Task: estimate the MACE-MPA-0 (machine-learned potential) result for TiCo2NiSi2 (Pmn21).
Answer: formation energy -0.64 eV per atom

Task: estimate the r2SCAN+SOC result for tetragonal AuIn<sub>8</sub> (I4/mmm) (remark: doubtful: it includes the strain energy of another functional's geometry).
Answer: formation energy -0.01 eV per atom

Task: estimate the MACE-MPA-0 (machine-learned potential) result for LuCu2O4 (I41/a).
Answer: formation energy -1.85 eV per atom

Q: What does GGA-PBEsol give for monoclinic ordered Nb<sub>0.5</sub>Ta<sub>1.5</sub>C (C2/m)?
A: The formation energy is -0.63 eV per atom.

Task: estimate the HSE06 hybrid DFT result for orthorhombic Fr<sub>9</sub>Bi<sub>2</sub>Sb (Immm).
Answer: formation energy -0.29 eV per atom

Task: estimate the r2SCAN+rVV10 result for orthorhombic ScRhSi<sub>3</sub> (Cmmm) (remark: doubtful: it includes the strain energy of another functional's geometry).
Answer: formation energy -0.69 eV per atom

Task: estimate the PET-OMat-S (machine-learned potential) result for triclinic HfZr<sub>5</sub>RuS (P1).
Answer: formation energy -0.46 eV per atom

Task: estimate the BEEF-vdW result for Pt5PdTe4S8 (P1) (remark: doubtful: it includes the strain energy of another functional's geometry).
Answer: formation energy -0.28 eV per atom

Q: What does GGA-PBEsol give for rhombohedral Sc<sub>4</sub>Pt<sub>2</sub>AuAg (R-3m)?
A: The formation energy is -0.90 eV per atom.

Task: estimate the BEEF-vdW result for Ca4Ag3AuPb8 (I-42m) (remark: doubtful: it includes the strain energy of another functional's geometry).
Answer: formation energy -0.27 eV per atom

Task: estimate the SG4 result for monoclinic ordered MoTe<sub>1.25</sub>S<sub>0.75</sub> (Cm) (remark: doubtful: it includes the strain energy of another functional's geometry).
Answer: formation energy -0.52 eV per atom

Task: estimate the r2SCAN meta-GGA result for monoclinic Ta<sub>4</sub>WC<sub>5</sub> (C2/m).
Answer: formation energy -0.55 eV per atom